First-principles data

Compound & System & Functional & Remark & Result \\
\hline
V_O + S near the interface of a-Al2O3 on a-In3GaZn2O8 & in the amorphous In3GaZn2O8, 0.4 Å away from interface 1 & hybrid DFT (HSE06) & one site in one model; this method missed its lab check & isotropic S-33 hyperfine coupling of the atom with the most spin (charge state +1) 31.7 MHz \\
a Si dangling bond (backed by three N) with added S near the interface of SiO2 on Si3N4 & 2.0 Å into the amorphous Si3N4 from interface 1 & hybrid DFT (HSE06) & one site in one model; this method missed its lab check & isotropic S-33 hyperfine coupling of the atom with the most spin (charge state 0) 23.5 MHz \\
V_O + S near the interface of a-HfO2 on a-InGaZnO4 & in the amorphous InGaZnO4, 0.8 Å away from interface 1 & hybrid DFT (HSE06) & one site in one model; this method missed its lab check & isotropic S-33 hyperfine coupling of the atom with the most spin (charge state +3) 102.6 MHz \\
a Si dangling bond (backed by three C) with added SH near the interface of SiO2 on the polar faces of 4H-SiC & 0.8 Å into the 4H-SiC from interface 1, the Si face, (0001), of 4H-SiC against SiO2 & hybrid DFT (HSE06) & one site in one model; this method missed its lab check & isotropic S-33 hyperfine coupling of the atom with the most spin (charge state +1) 46.8 MHz \\